| formula | case | theory | remark | result |
|---|---|---|---|---|
| NiCl2(10-14) | reaction Ni(PEt3)* + 2 Cl* → Ni vacancy + NiCl2(PEt3)(g) at a top Ni atom (originally bonded to 5 Cl), 1.44 nm² cell | RPBE//r2SCAN+rVV10 | not checked against measurements; a structure isn't fully relaxed; another spin state is close in energy | ΔE_des of the etch product 0.64 eV |
| InGaZnO4 with an amorphous structure | O atom (neighbours Ga at 1.80 Å (which has 4 O), Zn at 1.91 Å (4 O), In at 2.18 Å (5 O)), pristine, quenched model 1, 1 eV broadening, energies calibrated against the measured ZnO peak | r2SCAN with half a core hole | such values missed their lab check; a learned potential made the glass | onset energy of the oxygen K-edge NEXAFS spectrum at the 0.25 Mb level 531.88 eV; O K-edge XAS centroid (528–548 eV) 538.96 eV; O K-edge XAS peak position (1st of 2 peaks) 535.2 eV; absorption peak position E_peak at the O K edge (peak 2 of 2) 545.6 eV |
| H2O/h-BN (single molecule, free-standing monolayer, vacancy of one N and its three neighbours, 6 rim atoms replaced by O) | translocation transition state | r2SCAN+rVV10 | - | max. harmonic vib. freq. of the guest (frozen host) 3924 1/cm; 2nd highest guest harmonic frequency in the rigid-sheet approximation 3859 1/cm; wavenumber of the guest's 3rd highest vibration in the harmonic approximation (sheet immobilized) 1600 1/cm; 4th highest harmonic vibrational frequency of the guest with the sheet fixed 563 1/cm; 5th highest harmonic vibrational frequency of the guest with the sheet fixed 511 1/cm; 6th highest harmonic vibrational frequency of the guest with the sheet fixed 397 1/cm |
| a free-standing (101) film of 8 cation layers cut from polar orthorhombic (Pca21) HfO2 | polar axis c, at +3% biaxial strain, with 1 × (OH⁻ added on the positive face and H⁺ added on the negative face) per 39 Å² cell | LDA on r2SCAN+rVV10 geometries | not checked against measurements; sensitive to the arrangement of H | vacuum-level shift on going from the negatively to the positively polarised face 1.50 eV |
| cubic indium oxide | N_i, charge 0, spin 1/2, about C1 symmetry, nucleus: In with 6 O at 2.12 to 2.34 Å and 1 N at 2.13 Å, 2.13 Å from the atom with the most spin | PBEsol on HSE06 geometries | the isotropic part lacks core polarization | indium-115 isotropic HFC constant -83.3 MHz; axial component of the ¹¹⁵In hyperfine tensor, (A∥ − a_iso)/2 -1.16 MHz |
| adsorbed cyclo[C(CH(CH3)2)CH(O)CHC(CH3)CHCH] on the Ru(0001) surface | - | r2SCAN+rVV10//rev-vdW-DF2 | the same calculation in rev-vdW-DF2 missed its lab check | ΔEf (vs. CH4(g), H2O(g), H2(g)) 7.44 eV |
| amorphous In-Ga-Zn oxide (In:Ga:Zn = 2:2:1) | O atom (bonded to 2 In and 1 Zn; 3.21 Å from the defect) at interstitial H (charge +1; as a hydroxyl; nearest metals Zn at 2.5 Å, Zn at 2.7 Å, Ga at 2.8 Å, In at 2.8 Å and In at 2.9 Å) | r²SCAN | such values missed their lab check; a learned potential made the glass | NQCC C_Q for ¹⁷O 5.64 MHz; asymmetry ηQ of the quadrupole coupling tensor 0.31 |
| gaseous GeOBr | name: bromooxogermanium | ωB97M-V//ωB97X-D3(BJ) | not checked against measurements; spin-contaminated | vertical ionization energy 10.20 eV |
| interstitial H in amorphous In-Zn oxide (In:Zn = 5:1) | 174-atom sample no. 2 | r2SCAN + transition-state theory | a learned potential made the glass; not checked against measurements | isotope ratio of diffusion coefficients DH/DD at T = 100 °C 2.9; isotope ratio of diffusion coefficients DH/DD at T = 200 °C 2.2; isotope ratio of diffusion coefficients DH/DD at T = 300 °C 1.9; isotope ratio of diffusion coefficients DH/DD at T = 400 °C 1.8 |
| HiPr-amd adsorbed on Co(0001) | HiPr-amd: N,N'-diisopropylacetamidine | rev-vdW-DF2 | - | nearest-neighbour C_ads–Co_surf distance 2.00 Å; nearest-neighbour N_ads–Co_surf distance 1.97 Å; maximum C–C bond distance in the adsorbate 1.53 Å; length of the longest C-N bond within the adsorbed species 1.51 Å |
| amorphous In-Ga-Zn-O (In:Ga:Zn = 5:1:6) | O atom (bonded to 2 In and 1 Zn; to 1 In and 3 Zn without the defect; 2.88 Å from the defect) at interstitial H (charge -1; as H on metal; nearest metals Zn at 1.6 Å, Zn at 1.7 Å, In at 2.7 Å, In at 3.4 Å and Ga at 3.6 Å) | LAK on r2SCAN geometries | such values missed their lab check; a learned potential made the glass; usually not the lowest form at this charge; includes a lasting rearrangement of the glass | NQCC C_Q for ¹⁷O 3.39 MHz |
| AlCl3 adsorbate on the clean (110) surface of molybdenum | coverage 0.89 × 10¹⁴ cm⁻², molecular state | r2SCAN+rVV10 | at best metastable, as a reacted form is lower in r2SCAN+rVV10 | shortest interfacial Al-Mo bond, adsorbate Al to substrate Mo 2.60 Å; shortest interfacial Cl-Mo bond, adsorbate Cl to substrate Mo 2.56 Å; largest Al-Cl bond length change upon adsorption 0.344 Å |
| amorphous SiO2 with 4.1 Si-CH3 per nm² | band of the antisymmetric deformation of CH3 bonded to Si (12 modes per cell), A_cell = 1.5 nm² | GGA-PBEsol | not checked against measurements; one small patch, and a learned potential made the glass | IR band intensity per simulation cell (electric field along the surface normal) 9.8 km/mol |
| tetragonal (P4mm) PbTiO3(001) sandwiched between short-circuited Pt(001) electrodes | 17 cation planes thick, ending in TiO2, fcc Pt strained to fit the film, abrupt single-domain model, with Hf in place of all the outermost cations at its top interface, polarized away from the top interface, planes counted from the interface that the polarization points away from | r2SCAN+rVV10 | not checked against measurements | plane-resolved DOS at E = EF in cation plane no. 13 0.00073 per eV per cation; plane-resolved DOS at E = EF in cation plane no. 14 0.00070 per eV per cation; plane-resolved DOS at E = EF in cation plane no. 15 0.022 per eV per cation; plane-resolved DOS at E = EF in cation plane no. 16 0.042 per eV per cation; plane-resolved DOS at E = EF in cation plane no. 17 0.29 per eV per cation |
| the reaction hfac* + H2O2* → Hhfac* + OOH* on Rh(111) | Hhfac: hexafluoroacetylacetone (enol), hfac: hexafluoroacetylacetonate | harmonic transition-state theory on rev-vdW-DF2 | this method missed its lab check on barriers; a bond is so stretched that an adsorbate may be little more than its pieces | log10 kb (s⁻¹ per site, unit coverages) at 300 °C 8.9 |
| cubic gallium phosphide | vacancy on the P sublattice, charge state +3, free-carrier scattering neglected, defect concentration 1 × 10²⁰ cm⁻³, T = 300 K, RTA | r2SCAN + T-matrix and Boltzmann transport | this method missed its lab check on dopants that give free carriers; the defect's scattering is probably a little low; a lower structure may have been missed; this charge state may not be the stable one | frequency up to which the spectral thermal conductivity integrates to 50% of κ_lat 1.2 THz; cutoff phonon mean free path for 50% accumulation of κ_lat 410 nm |
| RuO4 adsorbed on β-Si3N4(0001) with 6.0 OH and 6.0 NH per nm² | coverage 0.67 per nm², intact | r2SCAN+rVV10 | not checked against measurements; the surface is metastable, as it has a lower form | ΔE_ads (negative means binding) -0.49 eV |
| adsorbed CH3CH2CHC on silicon-terminated MoSi2(10-11) (hexagonal polymorph) | - | RPBE//rev-vdW-DF2 | the same calculation in rev-vdW-DF2 missed its lab check | formation energy relative to CH4(g) and H2(g) 4.23 eV |
| aqueous In-N bond-breaking reaction between HF and the [In(OH)3-NH2]⁻ cluster model of InN in caustic solution | microsolvated by 3 extra waters, 1 mol/L etchant, metal binds the entering ligand first | ωB97M-V/SMD//B3LYP-D4 | this method missed its lab check; the metal has fewer neighbors than in many solids, so may react far more easily than its film; the metal may hold too few waters; ωB97M-V's barriers on metals are below measured ones | ΔG‡ at 25 °C (maximum rise in G from the reactants or any prior minimum) 39.6 kJ/mol; log10 of the pseudo-first-order Eyring rate constant per bond in s⁻¹ at 25 °C and 1 mol/L etchant 5.8 |
| bare C54-TiSi2(001) versus amorphous SiO2 with 4.1 OH per nm² | initial uptake of tricarbonyl(trimethylenemethane)ruthenium after the inhibitor butanethiol (100 Pa; a layer with a one-molecule gap in each cell wherever it stays), precursor at 10 Pa | transition-state theory on rev-vdW-DF2//r2SCAN+rVV10 (no better than guessing on published processes) | this method missed its lab check on sticking probabilities; first steps on ideal surfaces, not a film's selectivity; one patch of a glass that a learned potential made; the limits are for a further step that takes 1 s or no time; the reference surface relaxed to a lower form; the slab has a lower form; this approach missed its lab check on selectivity; uptake on TiSi2(001) is rough | lower limit of log10(uptake rate on TiSi2(001) / uptake rate on SiO2) at 150 °C -16.1; lower limit of log10(uptake rate on TiSi2(001) / uptake rate on SiO2) at 250 °C -13.4; lower limit of log10(uptake rate on TiSi2(001) / uptake rate on SiO2) at 350 °C -11.3; upper limit of lg(R_TiSi2(001)/R_SiO2) at T = 150 °C -10.0; upper limit of lg(R_TiSi2(001)/R_SiO2) at T = 250 °C -6.0; upper limit of lg(R_TiSi2(001)/R_SiO2) at T = 350 °C -3.1 |
| reaction between HCl and In(OH)2(NHIn(OH)2(H2O))(H2O) in water yielding In(OH)2(NH2)(H2O) and InCl(OH)2(H2O) | non-ionized species at 1 mol·L⁻¹ in pure water, solvent not modeled explicitly | PBE0-D3(BJ)/SMD//B3LYP-D4 | checked against only a few measurements | Gibbs free energy of reaction at 25 °C -93.4 kJ/mol |
| aqueous equilibrium [Zr(OH)2(H2O)6]²⁺ + NO3⁻ + H⁺ ⇌ [Zr(NO3)(OH)(H2O)5]²⁺ + 2 H2O | ligand, in any protonation state: nitrate | ωB97M-V/C-PCM//B3LYP-D4 with no outer waters and a literature proton hydration energy | not checked against measurements, and ωB97M-V/SMD's mean absolute error on binding constants is 8.1 log units | log K at 25 °C -0.8 |
| amorphous Al2O3 with 7.2 OH per 100 Å² of surface | reaction [C5H7O2]* + Ru(tmm)(CO)3 → [C5H7O2]Ru(tmm)(CO)2* + CO (Ru(tmm)(CO)3 = tricarbonyl(trimethylenemethane)ruthenium) at a full inhibitor layer of acetylacetone (enol) (bound by Hacac + OH* → C5H7O2* + H2O; 3.6 per nm²), less one molecule per cell,, 1.11 nm² supercell, gas pressure 10 Pa | transition-state theory on HSE06-D3(BJ)//r2SCAN+rVV10 | not checked against measurements; an unconfirmed saddle; one patch of a glass that a learned potential made; the slab has a lower form; with estimated vibrations | Arrhenius activation energy of the surface reaction starting from the adsorbed state at 250 °C 1.86 eV; decadic logarithm of the rate coefficient in s⁻¹ for reaction out of the adsorbed state at 250 °C -6.0; log10 of the rate constant of the reverse reaction in s⁻¹ at 250 °C 5.2; log10 of the probability of reaction per gas-surface collision at 250 °C -20.1 |
| Ge–Si bond cleavage in Ge(SiH3)(OH)2-SiH3 (a cluster model of SiGe) by H3PO4 in aqueous solution | adduct-free direct pathway, 1 M etchant, 3 added explicit waters | ωB97M-V/SMD//B3LYP-D4 | this method missed its lab check | Gibbs free energy of association of the separated reactants into the reactant complex at 25 °C 14.8 kJ/mol; ΔG of the intermediate vs. separated reactants (bond broken, new group bound to the center, 25 °C) 151.1 kJ/mol; Gibbs free energy of TS2 (2 H transfers) relative to the separated reactants at 25 °C 158.8 kJ/mol; G_rel of the product complex (25 °C, reference: infinitely separated reactants) -15.3 kJ/mol |
| clean Pd(111) | Cl atom (in ClMoO2; bonded to Mo, and to Pd of the surface) of the adsorbed product of the step MoO2Cl2 → MoO2Cl* + Cl*, 0.95 nm⁻² coverage | r2SCAN on r2SCAN+rVV10 geometries | the product may have lower forms | initial-state Bader charge of Cl (no core hole) -0.48 e; QTAIM charge of Cl in the presence of the core hole, including the hole's charge 0.02 e; adsorbate's uptake of Bader electrons in response to core ionisation (overstates the charge transfer) 0.65 |
| fluorite PtAl2(110) with one adsorbed O atom per cell | 148 Å² surface cell | PBEsol + Boltzmann transport | the same calculation in r2SCAN missed its lab check on pure metals | diffuse scattering fraction 1 - p (0 for specular scattering) 0.526; Δρ·d per surface, thick-film limit, averaged over current directions 7.63 μΩ cm nm; resistivity size-effect coefficient per surface, Δρ × t, thick-film limit, transport along [1-10] 6.99 μΩ cm nm; resistivity size-effect coefficient per surface, Δρ × t, thick-film limit, transport along [001] 8.27 μΩ cm nm; σd (diffuse scattering, per defect) 24.9 Å²; Δ(ρt)/nd with nd in nm⁻² (clean surface as reference) 3.62 μΩ cm nm |
| Si–N bond cleavage in Si(NH2)3-NHSi(CH3)3 (a cluster model of SiCN) by OH⁻ in aqueous solution | microsolvated by 3 extra waters, 1 mol/L etchant, associative route | ωB97M-V/SMD//B3LYP-D4 | this method missed its lab check | electronic energy of the reactant complex relative to the isolated reactants -43.4 kJ/mol; electronic energy of the Si–O bond-forming first transition state with respect to the separated reactants -6.1 kJ/mol; electronic energy of INT1 (adduct) relative to the isolated reactants -35.7 kJ/mol; ΔE(TS2, H transfer) relative to separated reactants -11.9 kJ/mol; Eel(INT2, adduct) − Eel(separated reactants) -30.0 kJ/mol; E_elec(TS3, Si–N cleavage) − ΣE_elec(isolated reactants) -27.8 kJ/mol |
| O vacancy capturing one H in amorphous In-Sn-O (In:Sn = 9:1) | H bound to a pair of In atoms at distances of 1.94 and 2.26 Å, q = +1, no O closer to H than the one at 2.61 Å | r²SCAN | a learned potential made the glass; this method's wavenumbers just missed their lab check | highest hydrogen mode frequency, harmonic 1148 1/cm; H Bader charge -0.50 e |
| slab model of the orthorhombic Pca21 ZrO2 (111) surface (free-standing, 5 cation layers) | polarization along c, H2O adsorbed on both sides, 4 per side per 46 Å² surface cell | one-shot HSE06 on r2SCAN+rVV10 orbitals and geometries | not checked against measurements | E(parent bulk) − E(monoclinic P21/c bulk) 62.4 meV per cation |
| isolated W atom on pristine W2N(001) (tetragonal, prototype β-Mo2N) | - | rev-vdW-DF2 | the surface is metastable, as it has a lower form | nearest W neighbor distance in the transition-state geometry of the most favorable hop 2.37 Å; transition-state height above the clean surface's topmost atom, for the lowest-barrier hop 1.57 Å; Bader charge in the transition state (TS) of the easiest hop 0.06 e; magnitude of the Hirshfeld atomic spin population N↑ − N↓ of the adatom at the easiest hop's saddle point 0.00 Bohr magnetons |
| chlorine-terminated Si0.5Ge0.5 (100) in the 2×1 reconstruction with singly capped dimer atoms | recoil ejection of SiCl from the surface, kick along the outward normal to the group SiCl as a whole, which has 1 Si-Si and 2 Si-Ge bonds to the surface and whose Si lies 2.05 Å below the highest atom, 1.22 nm² cell at 0 K | r2SCAN molecular dynamics | not checked against measurements | estimated final outward KE of escaped SiCl following a recoil of 7.958 eV 0.22 eV; estimated final outward KE of escaped SiCl following a recoil of 8.396 eV 0.83 eV |
| Si(100)-p(2×2) (clean, buckled dimers) | Cl atom (in CH3AlCl; bonded to Al) of reacted AlMe2Cl (split into CH3AlCl (on Si) and CH3 (on Si)), 0.85 nm⁻² coverage | HSE06 ΔSCF on r2SCAN+rVV10 geometries | not checked against measurements; other products may be lower | core-level Cl 2p3/2 binding-energy shift (relative to Cl bonded to Al in gaseous AlMe2Cl) -2.04 eV |